The reaction AsH3(g) → AsH2* + H* (dissociative adsorption; AsH2 goes to the Ga atom and H to the As atom) at two top atoms that face each other across a trough (bare Ga and bare As) on bare GaAs(110) (lateral cell area of 1.35 nm²) was studied in HSE06-D3(BJ)//r2SCAN+rVV10 (remark: not checked against measurements), where its ΔE_ads before reaction (negative if bound) equals -0.84 eV and its reaction energy relative to the separated reactants equals -0.61 eV.
Within r2SCAN+rVV10, the reaction (O)2AlMe* + H2O → (O)2Al(OH)* + CH4 (co-reactant's ligand exchange; following O-H* + AlMe3 → O-AlMe2* + CH4 and then O-H* + O-AlMe2* → (O)2AlMe* + CH4; the grafted Al is bonded to two O and one OH of the surface) on hydroxyl-covered α-Al₂O₃(0001) surface bearing 15.3 bridging OH groups nm⁻² (lateral cell area of 1.37 nm²) (remark: not checked against measurements) is found to have a ΔE_ads before reaction (negative if bound) of -0.70 eV, an E_rxn (separated products vs. separated reactants) of -1.56 eV, a reaction energy ΔE, separated reactants → adsorbed products (before desorption) of -1.75 eV and a ΔE_des of the gaseous product of 0.19 eV.
The ligand transfer F* + Al(CH3)3 → CH3* + AlF(CH3)2, which hands CH3 to a top Mg atom (originally bonded to 5 F; already with 1 CH3 in place of as many F) on MgF₂ (110) surface (A = 1.58 nm² per surface cell) was studied in RPBE//r2SCAN+rVV10 (remark: not checked against measurements), where its adsorption energy of the reactant in the initial state, negative when bound equals 0.01 eV.
The reaction O-H* + Al(NMe2)3 → O-Al(NMe2)2* + HNMe2 (first ligand exchange) on α-cristobalite SiO₂(101) with a single-silanol surface concentration of 4.9 × 10¹⁴ cm⁻² (lateral cell size 1.63 nm²) was studied in RPBE//r2SCAN+rVV10 (remark: not checked against measurements), where its pre-reaction adsorption energy (negative = energetically favorable) equals -0.16 eV, its energy of reaction ΔE_r (reactants and products both separated) equals -0.72 eV, its energy of the separated products relative to the separated reactants for the best site identified equals -1.18 eV, its ΔE (separated reactants → adsorbed products, before desorption) equals -1.72 eV and its energy required to desorb the gaseous product equals 1.00 eV.